Computed values

According to r²SCAN on HSE06 geometries, a N-on-O substitution in bixbyite yttrium(III) oxide (charge 0, spin 1/2, about C1 symmetry, nucleus: O with 4 Y at 2.22 to 2.34 Å, 4.6 Å from the atom with the most spin) (remark: in a test radical the isotropic part was over 25% off the all-electron value) has a ¹⁷O hyperfine coupling (Axx + Ayy + Azz)/3 of -7.56 MHz and an axial component of the ¹⁷O hyperfine tensor, (A∥ − A_iso)/2 of -3.38 MHz.
At the PBEsol at r²SCAN's lattice level, C on Si's site next to interstitial O in 4H-SiC (P63mc) (4H polytype, charge 0, C1 symmetry) shows an oxygen–carbon bond distance in the defect center of 1.410 Å and a length of the defect's shortest C-C bond of 1.554 Å.
According to HSE06-D3(BJ)//r²SCAN+rVV10, the reaction Zr(OCH3)2* + 2 F* → Zr vacancy + ZrF2(OCH3)2(g) at a top Zr atom (originally bonded to already come out onto the surface, 6.4 Å from its site, and has 6 F) on ZrO2(-111) (monoclinic, fluorinated surface, 18.0 F/nm²) (restructured surface, 1.33 nm² supercell) (remark: not checked against measurements; includes a rearrangement of the surface; the surface has many rebuilt forms, and lower ones may exist; the surface is metastable, as it has a lower form) has a desorption energy of the volatile etch product of 2.95 eV.
At the LDA level, rock salt Al0.83Sc0.17N with compensating vacancies on 4.17% of the cation sites and compensating vacancies on 4.17% of the N sites (stress-free, Al38Sc8N46 SQS supercell, one configuration) (remark: the same calculation in r2SCAN+rVV10 missed its lab check) shows a relative energy with respect to the wurtzite phase of 17.7 meV per formula unit.
According to transition-state theory on r²SCAN+rVV10 with RPBE's prefactor, a single Cu adatom at an A step (with a square microfacet) of fcc Co(111) (remark: this method missed its lab check on barriers) has a rate constant k(25 °C) per path for descent of the step by hopping of 2.1 s⁻¹, a rate constant k(100 °C) per path for descent of the step by hopping of 520 s⁻¹, a rate constant k(250 °C) per path for descent of the step by hopping of 270000 s⁻¹ and a rate constant k(400 °C) per path for descent of the step by hopping of 8.8e+06 s⁻¹.
At the PBEsol + Landauer transport level, the fcc Cu(111) / AlNi-terminated Cmmm Ni5Al3(001) junction (ordered bottom → top, 14:3 lateral supercell, strained ≤2.5%, close-packed directions in parallel) (remark: the same calculation in r2SCAN missed its lab check on sharp joins of pure metals; an idealized interface) shows a Sharvin-corrected specific resistance of 1.47 fΩ m², a R̄ (incident from bottom Cu) of 67.1 %, a mean electron reflection probability for incidence from the upper Ni5Al3 of 41.0 % and a G/A (Landauer) of 0.3686 ×10¹⁵ S/m².
According to ωB97M-V/C-PCM//B3LYP-D4 with no outer waters, the anation of [TiF5(H2O)]⁻ by F⁻ to [TiF6]²⁻ in aqueous media (leaving group H2O) (remark: the same calculation in ωB97M-V/SMD missed its lab check) has a decadic logarithm of the complexation constant at 25 °C of 14.8.
According to a collision-limit estimate on ωB97M-V//PBE0-D3(BJ), the gas-phase reaction PCl2(OMe) → PCl2 + OMe (remark: not checked against measurements) has an upper-bound log10 k(p→∞) at 200 °C, with k in s⁻¹ of -21.2, an upper-bound log10 k(p→∞) at 300 °C, with k in s⁻¹ of -14.2 and an upper-bound log10 k(p→∞) at 400 °C, with k in s⁻¹ of -9.3.
According to PBE0-D3(BJ)//ωB97X-D3(BJ), H⁻ formation from gaseous TiHF2 by electron-induced ion-pair dissociation, leaving TiF2⁺ (remark: not checked against measurements) has a 0 K thermochemical threshold energy of 9.96 eV.
At the transition-state theory on CCSD(T)//PBE0-D3(BJ) level, the gas-phase reaction Hf(MeCp)(NMe2)3 → Hf(MeCp)H(NMe2)2 + MeN=CH2 (remark: not checked against measurements) shows a decadic logarithm of k∞ in s⁻¹ at a temperature of 200 °C of -9.2, a decadic logarithm of k∞ in s⁻¹ at a temperature of 300 °C of -5.4 and a decadic logarithm of k∞ in s⁻¹ at a temperature of 400 °C of -2.7.
At the r²SCAN-D4//ωB97X-D3(BJ) level, the gas-phase ion-pair formation e⁻ + ClCN → CN⁻ + Cl⁺ + e⁻ (parent molecule: cyanogen chloride) (remark: not checked against measurements) shows a 0 K thermochemical threshold energy of 13.69 eV.
According to RPBE//rev-vdW-DF2, cyclo[CH(SiCl)CHCHCHCH] adsorbed on Si-terminated MnP-type RhSi(011) (axes b < a < c) (remark: the same calculation in rev-vdW-DF2 missed its lab check) has an E_form using HCl, SiH4, CH4 and H2 gases as references of 5.29 eV.
At the HSE06//r²SCAN+rVV10 level, initially bare m-ZrO2(-111) at an oxygen replacement density of 10.5 nm⁻², with 2 F taking the place of each O (1.33 nm² supercell) (remark: a rebuilt layer, which a real surface needn't reach) shows a vacuum-level shift ΔE_vac from the unmodified surface, with the slab-interior potential as reference of 2.18 eV.
At the transition-state theory on r²SCAN-D4//PBE0-D3(BJ) level, the gas-phase reaction Si(NiPr2)(OMe)3 → SiH(OMe)3 + iPrN=CMe2 (remark: not checked against measurements) shows a decadic logarithm of k∞ in s⁻¹ at a temperature of 200 °C of -17.1, a decadic logarithm of k∞ in s⁻¹ at a temperature of 300 °C of -11.8 and a decadic logarithm of k∞ in s⁻¹ at a temperature of 400 °C of -8.1.
According to transition-state theory on HSE06-D3(BJ)//r²SCAN+rVV10, tetrakis(dimethylamido)zirconium adsorbed on a full inhibitor layer of acetic acid (bound by AcOH + OH* → C2H3O2* + H2O; 3.4 per nm²) on amorphous SiO2 with 4.1 OH per nm² (1.45 nm² cell) (remark: not checked against measurements; one patch of a glass that a learned potential made; the slab has a lower form; with estimated vibrations) has a common logarithm of k_des in s⁻¹ for the molecularly adsorbed species leaving intact at 150 °C of 11.6.
At the r²SCAN level, Ti-substituted Pca2₁ Hf0.5Zr0.5O2, 18.8% of cation sites (stress-free, one Hf13Zr13Ti6O64 SQS, homogeneous ferroelectric reversal along the tetragonal-mediated path) (remark: not checked against measurements; the tetragonal structure is distorted) shows an energy barrier for polarization reversal of 42.3 meV per formula unit, a ΔE(reversed − initial), same dopant site occupancy of 0.0 meV per formula unit and a Ps along c (ΔP/2) of 44.3 μC/cm2.